Computed values

compound, symmetry, case, functional, result
face-centered cubic Pd, -, "Ta at a substitutional site (Ta_Pd), 1.85% Ta", SCAN+rVV10, DOS near EF (about ±0.4 eV) 1.578 states/eV per atom
SrPd₄In, F4̄3m, -, HSEsol, DOS near EF (about ±0.4 eV) 0.327 states/eV per atom; arithmetic mean of the Voigt and Reuss shear moduli 25.96 GPa; Hill Young's modulus EH 72.42 GPa; single-crystal elastic constant C11 154.3 GPa; single-crystal elastic constant C12 95.27 GPa; single-crystal elastic constant C44 23.81 GPa
D019 Ti3In, P63/mmc, "Na substituting for Ti, 16.7% Na", HSE06 hybrid DFT, DOS near EF (about ±0.4 eV) 0.851 states/eV per atom
Pt₅S₂Se₃Te₅, P3m1, "substitutional P impurity at the Te site (P_Te) (site 4 of 5), 1 in 15", rVV10, DOS near EF (about ±0.4 eV) 0.339 states/eV per atom
Sn5SiGe6, P1, -, r2SCAN meta-GGA, DOS near EF (about ±0.4 eV) 0.080 states/eV per atom
Sc₄Sb₂AsTe, P2/m, "substitutional Ge impurity at the As site (Ge_As), 1 in 4", DFT (PBEsol), DOS near EF (about ±0.4 eV) 0.314 states/eV per atom
MnCo₆P₄, P6̄m2, "neutral vacant P site (Va_P) (6-fold site), 33-atom cell", r2SCAN meta-GGA, DOS near EF (about ±0.4 eV) 0.451 states/eV per atom; DOS spin polarization near EF -23.09 %; total spin moment ms of the cell 19.51 μB; largest local spin magnetic moment μ_spin 3.998 μB
K2TaSnO6, Fm-3m, "In substituting for Sn, 1 in 4", DFT (PBEsol), DOS near EF (about ±0.4 eV) 0.605 states/eV per atom
La₆SnBi, P4/mmm, -, HSE06 hybrid DFT, DOS near EF (about ±0.4 eV) 1.032 states/eV per atom
1T-NbS₂, P3̄m1, -, r2SCAN+rVV10, DOS near EF (about ±0.4 eV) 0.514 states/eV per atom
Ca₂Zn₃Al, P6₃/mmc, "substitutional Au impurity at the Zn site (Au_Zn), 1 in 18", HSE06 hybrid DFT, DOS near EF (about ±0.4 eV) 0.329 states/eV per atom
Hf₃Si₂, P4/mbm, "substitutional Cd impurity at the Hf site (Cd_Hf) (4-fold site), 16.7% Cd", WC, DOS near EF (about ±0.4 eV) 0.408 states/eV per atom